Simulation summary

Compound & Space group & Case & Theory & Result \\
\hline
CuAl2-type NiZr2 & - & ε_[110] = +0.75%, uniaxial & AM05 & near-Fermi-level density of states (DOS, window half-width ≈ 0.2 eV) 1.061 states/eV per atom \\
cubic Cu4MgPt & F-43m & - & DFT (PBEsol) & bulk resistivity at room temperature 10.2 uOhm cm \\